TaW2Mo in Imm2 was studied in PBEsol, where its calculated band gap equals 0.00 eV.
Na at the Rb position (8-fold site) in Rb4CdCl6 in R-3c (1 in every 16 substituted) was studied in HSE06, where its length of lattice vector a equals 12.59 Å, its unit-cell parameter c equals 15.73 Å, its mean distance between the dopant and its 8 nearest neighbours equals 3.283 Å and its volume change per atom equals -0.824 %.
Within MACE-MPA-0+D3(BJ) (machine-learned potential), Sn3Se4S2 in Cm is found to have a G_H of 18.76 GPa, a Young's modulus E in the Hill approximation of 46.56 GPa, a frequency of the highest optical mode at Γ in the computed cell of 296.9 cm⁻¹, an E_mix (ref. SnS2 and SnSe2, both R-3m) of 5.741 meV atom⁻¹ and a VRH Poisson's ratio of 0.241.
The (110) face of PtGaAl4 in I4_1/amd (10.5-Å-thick slab) was studied in LDA (remark: doubtful: it includes the strain energy of another functional's geometry), where its surface energy equals 1.38 J m-2.
Within PBEsol, Ge6TeSe5 in Cm (remark: doubtful) is found to have a directionally averaged hole effective mass (harmonic mean) of 0.263 mₑ.
Within PBEsol, Fe at the Co position (13-fold site) in Ti3Co2 in P4/mmm (1 in every 16 substituted) is found to have a substitutional energy of 0.00 eV.
The (001) surface of BaSr in Fd-3m (9.6 Å film) was studied in r²SCAN+SOC (remark: doubtful), where its density of states N(E) averaged over approximately E_F ± 0.2 eV equals 1.452 states/eV per atom.
A neutral vacancy on the In sublattice (6-fold site) in CdZnIn4O8 in C2/m (28-site supercell) was studied in PBEsol+D3(BJ), where its total spin magnetic moment of the cell equals 2.999 μ_B and its largest on-site spin moment equals 0.429 μ_B.
Within r2SCAN, Co at the Pt position (site 3 of 5) in RuPt12Pd3 in P4/mmm (1 in every 24 substituted) (remark: doubtful) is found to have a substitutional energy of -0.29 eV.
The (001) face of IrNiSi in P4/nmm (11.9-Å-thick slab) was studied in r2SCAN, where its ⟨d_NN⟩ equals 2.367 Å, its film thickness (nucleus to nucleus) equals 9.877 Å and its shortest interatomic contact equals 2.313 Å.
Within PBEsol, TiIrCoSi in F-43m (remark: not the ground state) is found to have a ΔE_f of -0.72 eV/atom.
Within r²SCAN+D3(BJ), ZrTi2Nb2N5 in I4mm is found to have a density of states N(E) averaged over approximately E_F ± 0.2 eV of 0.393 states/eV per atom.